When a surface O atom (bonded to Si, and to Mn of the adsorbate; 0.2 Å below the adsorbate-free surface's top heavy atom) beside the adsorbed product of the step O-H* + Mn(MeCp)(CO)3 → O-Mn(CO)3* + MeCpH on (101) surface of α-cristobalite SiO₂ with a single-silanol density of 4.9 nm⁻² (coverage = 0.61/nm2) is calculated with HSE06 ΔSCF on r2SCAN+rVV10 geometries (remark: its lab check passed, but had no case like this; the product may have lower forms), the core-level O 1s binding energy (from the vacuum level of the adsorbate-free surface, calibrated to one measured line) is 536.13 eV and the core-level O 1s binding-energy shift (relative to the substrate's own line) is -1.82 eV.
When one impact of a neutral 35 eV Ar atom on Si0.5Ge0.5(100)-(2×1), with one Cl on each dimer atom (incident along the normal, aimed at a point 0.1 Å from the highest atom, which is Cl, on a line that passes 0.10 Å from Cl 2.0 Å above the top and 0.75 Å from Ge at the top, slab at 0 K, depths below the host's highest atom, negative above it) is calculated with r2SCAN molecular dynamics (remark: one trajectory, not a mean), the distance from the projectile to its nearest atom (at 1 fs) is 3.67 Å, the distance from the projectile to its nearest atom (at 6 fs) is 3.02 Å, the distance from the projectile to its nearest atom (at 11 fs) is 2.38 Å, the distance from the projectile to its nearest atom (at 16.2 fs) is 1.77 Å, the distance from the projectile to its nearest atom (at 21.4 fs) is 1.45 Å and the distance from the projectile to its nearest atom (at 25.9 fs) is 1.64 Å.
We ran DFT-PBEsol on the band of the C-H stretch of CH3 bonded to Si (the lower in wavenumber of 2 such; one mode per cell) at the reacting site after the step SiMe3Cl → SiMe3* + Cl* on adsorbate-free (0001) surface of the α polymorph of Al₂O₃ (lateral cell size 1.4 nm²) (remark: not checked against measurements; other bonds also changed, which the equation doesn't show; the product may have lower forms) and found that its infrared intensity (per cell, field normal to the surface) is 13 km/mol.
We ran r2SCAN on HSE06 geometries on Al_Hf-N_O in ordered Hf₀.₅Zr₀.₅O₂ (No. 7) (polar orthorhombic phase, alternating Hf/Zr (001) layers, charge state -1, S = 1/2, O site coordinated by 2 Hf and 1 Zr (average distance 2.11 Å), approximately C1 symmetry) (remark: this charge is never the stable one) and found that its net spin on all the Al atoms is -0.01 electrons, its net spin on all the Hf atoms is -0.01 electrons, its net spin on all the N atoms is 0.85 electrons, its net spin on all the O atoms is 0.16 electrons and its net spin on all the Zr atoms is -0.01 electrons.
We ran PBE0-D3(BJ)//ωB97X-D3(BJ) on the reactant complex of the gas-phase ligand exchange Ti(N(CH3)2)2Cl2 + BH3 → TiH(N(CH3)2)2Cl + BH2Cl (2S+1 = 1) (remark: not checked against measurements) and found that its enthalpy at 298 K relative to the separated reactants is -40.6 kJ/mol.
When Znᵢ in cubic diamond (C) (zero net charge) is calculated with r2SCAN + T-matrix (remark: not checked against measurements), the lowest resonant phonon-scattering frequency (sharp or broad, from the scattering phase shifts) is 7.1 THz.
When a lone Pt adatom at a square-microfaceted A step on Ni(111) is calculated with transition-state theory on RPBE (remark: the same calculation in r2SCAN+rVV10 missed its lab check on barriers), the rate per path of hopping on the terrace (25 °C) is 5.7e+10 s⁻¹.
When the etch step (*N)2Si(OH)2 + H2O(g) + H2O(g) → (*N)Si(OH)3 + *NH + H2O(g) (H2O breaking the Si-N back bond, with a second H2O as the proton's relay; once the site has reacted with 1 H2O; the site also has a dative bond to *NH2) on β-Si₃N₄(0001) slab capped with 6.0 OH/nm² and 6.0 NH/nm² (periodic slab with a lateral area of 1.50 nm²) is calculated with HSE06-D3(BJ)//r2SCAN+rVV10 (remark: not checked against measurements; other bonds change too; the surface is metastable, as it has a lower form), the reaction energy (from the separated reactants to the separated products, at the best site found) is -1.76 eV.
When Li_Al in ordered AlSb₀.₇₅As₀.₂₅ (No. 215) (ordered alloy) is calculated with r2SCAN+rVV10 with HSE06 band edges (remark: a further charge may be stable), the highest stable charge is 0.00 e and the lowest stable charge is -2 e.
When an O atom (bonded to 2 In and 1 Ga; 3.96 Å from the defect) at two interstitial H from a split H2 (charge 0; as one H on metal and a hydroxyl; the metals nearest to either H are In at 1.8 Å, Ga at 2.6 Å, In at 2.7 Å, In at 2.7 Å and In at 2.8 Å) in amorphous In-Ga-O with In:Ga = 2:1 is calculated with DFT-r2SCAN (remark: not checked against measurements; a learned potential made the glass; with the core hole its sign may differ), the initial-state O 1s binding-energy shift (relative to its element's mean in the defect-free film) is 0.32 eV and the initial-state O 1s binding-energy shift (relative to the same atom without the defect) is 0.30 eV.
When ClF₃-adsorbed hydroxylated wurtzite ZnO(0001) slab with 5.6 bridging OH/nm² (coverage 0.92 per nm², reacted: split into F2Cl (on O and Zn) and F (on Zn), 1 Cl-F bond opened) is calculated with RPBE-D3//r2SCAN+rVV10 (remark: not checked against measurements; the slab has an unscreened polarization field; other products may be lower), the reactive adsorption energy from the gas (negative if exothermic) is -3.53 eV.
We ran rev-vdW-DF2//r2SCAN+rVV10 on the reaction O-H* + NiCp2 → O-Ni(C5H5)* + CpH (first ligand exchange) on hydroxylated monoclinic HfO2(-111), with 2.3 terminal OH and 2.3 bridging OH per nm² (1.31 nm² cell) (remark: not checked against measurements) and found that its adsorption energy before reaction (negative if bound) is -0.71 eV, its reaction energy (from the separated reactants to the separated products, at the best site found) is -0.23 eV and its reaction energy (from the separated reactants to the adsorbed products, before desorption) is -0.51 eV.